F₄Pb [No. 139]; HSE06; ΔHf: -1.9 eV per atom; vs expt.: formation enthalpy -930.7 kJ/mol (298 K)
FeO₂ [No. 122]; HSE06; ΔHf: -1.0 eV per atom
Na2Mn2Cl7 [C2/m]; r²SCANh; ΔHf: -1.7 eV per atom
FeLa₂LiO₆ [No. 87]; PBE; ΔHf: -2.5 eV per atom
Ag₁₂S₂Te₅ [No. 164]; PBE; ΔHf: 0.1 eV per atom
As₂Mg₄O₉ [No. 115]; PBE; ΔHf: -1.9 eV per atom
Au₃Cs₅Pt [No. 41]; r2SCAN; ΔHf: -0.3 eV per atom
Ac₂NiO₆V [No. 12]; r2SCAN; ΔHf: -3.0 eV per atom
Cu₃FeS₈ [No. 10]; PBE; ΔHf: -0.2 eV per atom
Co₂O₆Sr₃ [No. 15]; r²SCAN+U; ΔHf: -2.3 eV per atom
Ca(OH)Cl·5H₂O [No. 5]; r²SCAN+D3; ΔHf: -1.3 eV per atom
AcI3 [P63/m]; PBEsol; ΔHf: -1.6 eV per atom
Ba₂LaO₆Os [No. 12]; r2SCAN; ΔHf: -2.7 eV per atom
NiVN [P4/nmm]; r2SCAN; ΔHf: -0.7 eV per atom
scheelite-type GdNaO₈W₂ [No. 82]; r²SCAN+U; ΔHf: -2.7 eV per atom
PdRhO4 [P2/m]; PBEsol; ΔHf: -0.7 eV per atom
LaO₄Pa [No. 141]; r²SCAN+rVV10; ΔHf: -4.0 eV per atom
Ni2F7 [Cm]; r²SCAN+U; ΔHf: -1.5 eV per atom
Al₂O₈PV [No. 18]; r²SCAN+U; ΔHf: -2.8 eV per atom
PH2Cl3 [P1]; r²SCAN+D3; ΔHf: -0.5 eV per atom
BiF₅Hg [No. 156]; r2SCAN; ΔHf: -2.1 eV per atom
Mn₂O₃ [No. 71]; r²SCAN+U; ΔHf: -1.9 eV per atom; vs expt.: Mn2O3 (cubic, Ia-3): formation enthalpy -959 kJ/mol
AlCl₆Cs₃ [No. 12]; r²SCAN+rVV10; ΔHf: -2.1 eV per atom
CuMoTi₂Zr₂ [No. 123]; r2SCAN; ΔHf: -0.1 eV per atom
BaLaFe8 [P-3m1]; r2SCAN; ΔHf: 0.1 eV per atom
BaCuSn [P63/mmc]; PBE; ΔHf: -0.4 eV per atom
AgCrS₂ [No. 166]; r2SCAN; ΔHf: -0.7 eV per atom
Cl₅CoRb₃ [No. 17]; r²SCAN+U+rVV10; ΔHf: -1.8 eV per atom
Nb₃Si₂ [No. 127]; r2SCAN; ΔHf: -0.7 eV per atom
IrLaTe [No. 216]; r2SCAN; ΔHf: -1.0 eV per atom
Cu₃I₃PdTe₂ [No. 156]; r²SCAN+rVV10; ΔHf: -0.2 eV per atom
AlB₂Ru₂ [No. 65]; PBE; ΔHf: -0.4 eV per atom